| Formula | Symmetry | System | Functional | Remark | Result |
|---|---|---|---|---|---|
| surface reaction CH3N(CH2)CH3_ads → CH3N(CH)CH3_ads + H_ads on NiAl(110), Al/Ni termination | - | - | rev-vdW-DF2 | - | carbon-hydrogen distance in the activated complex (bond being broken) 1.77 Å; magnitude of the imaginary vibrational wavenumber at the saddle point, slab kept rigid 757 cm⁻¹; net Bader charge on the adsorbate in the activated complex -1.03 e; zero-point energy correction to the forward activation energy -0.16 eV |
| gas-phase reaction Cu(dmap) + H2O → Cu(OH) + Hdmap | - | dmap: 1-dimethylamino-2-propoxo | r²SCAN-D4//PBE0-D3(BJ) | not checked against measurements | molar enthalpy of reaction, Δ_rH_m, at 298 K 48.9 kJ mol⁻¹ |
| the second intermediate in the aqueous cleavage of the Ge-Cl bond of Ge(OH)3-Cl by water | - | 3 further explicit waters, in pure water, associative path; at this point: adduct | ωB97M-V/SMD//B3LYP-D4 | - | bond order (Wiberg) of the Ge–Cl linkage to the departing fragment 0.47; IAO charge on the central Ge atom 1.64 e; IAO charge on the leaving Cl -0.60 e |
| rhombohedral indium gallium zinc oxide | R3m | Br-for-O substitution (Br_O), on the 3a site with 1 Ga + 3 Zn neighbours at a mean 1.98 Å, in the growth that favours it most, with chemical potentials relative to the elements of -1.44 eV for Br and -3.03 eV for O | r²SCAN with HSE06 band edges | not converged with the cell's size; not checked against measurements | formation energy in the +1 charge state with the Fermi level at the valence band maximum -1.21 eV; formation energy ΔEf with the Fermi level at the center of the bandgap 0.31 eV |
| the gas-phase reaction GeCl3(SH) → GeCl3 + SH | - | - | a collision-limit estimate on r²SCAN-D4//PBE0-D3(BJ) | not checked against measurements | upper bound on log10(k∞/s⁻¹) at 200 °C -14.4; upper bound on log10(k∞/s⁻¹) at 300 °C -8.8; upper bound on log10(k∞/s⁻¹) at 400 °C -4.9 |
| Ru(0001) slab with adsorbed Al(acac)(CH3) | - | acac: acetylacetonate | r²SCAN+rVV10//rev-vdW-DF2 | the same calculation in rev-vdW-DF2 missed its lab check | ΔE_form (ref. Al(s), CH4(g), H2O(g), H2(g)) 1.89 eV |
| the fourth transition state in the aqueous cleavage of the Sn-O bond of Sn(CH3)(OH)2-OSn(OH)2CH3 (a cluster model of a tin-oxo resist) by oxalic acid | - | 3 further explicit waters, etchant at 1 mol/L, a path on which the metal first binds the new group; at this point: Sn-O breaks | B3LYP-D4/C-PCM | - | Sn–O distance to the leaving group 3.145 Å; imag. freq. (abs. value) 72 cm⁻¹ |
| gas-phase fragmentation of ZrCl3(OSiH3) into separated SiH3O⁺ (isomerized) and ZrCl3⁻ ions by inelastic electron scattering | - | - | PBE0-D3(BJ)//ωB97X-D3(BJ) | not checked against measurements; a ground state's spin is unsure | thermochemical threshold Eth(0 K) 10.54 eV |
| cubic rhodium aluminide | Pm-3m | C bound to the Al vacancy, C next to 1 Al and 4 Rh | DFT-r2SCAN | - | net Bader charge of carbon -0.98 e; C Bader volume 10.1 Å³ |
| bare Au(111) substrate | - | ordered monolayer of the thiol C8H18S (R-SH → RS* + ½ H2, R = octyl), 4.58 molecules per nm², 1 per cell | r²SCAN+rVV10 on rev-vdW-DF2 geometries | this kind of calculation missed its lab check; without the metal adatoms that real thiolates bind; such changes were mostly too negative; without the herringbone reconstruction | work function shift ΔΦ on coating -1.34 eV |
| regular Si-Si bond + O near the SiO2/Si(001) interface (model 3) | - | 1.6 Å into the Si from interface 1 | DFT-HSE06 | one site in one model | total spin magnetization in charge state +1 1 Bohr magnetons; shortest interatomic distance from the O atom to a bonded neighbour, Si, charge state +1 1.595 Å; IAO partial charge on O (charge state +1) -0.91 e; maximum Hirshfeld spin moment on a single atom (Si), charge state +1 0.48 Bohr magnetons |
| amorphous Al2O3 with 7.2 OH per nm² | - | Mo(CO)6 adsorbed on a full inhibitor layer of trichloro(propyl)silane (bound by Si(nPr)Cl3 + H* → SiC3H7Cl2* + HCl; 2.7 per nm²), less one molecule per cell,, 1.11 nm² cell | rev-vdW-DF2//r²SCAN+rVV10 | not checked against measurements; one patch of a glass that a learned potential made; the slab has a lower form | molecular adsorption energy (negative if bound) -0.67 eV |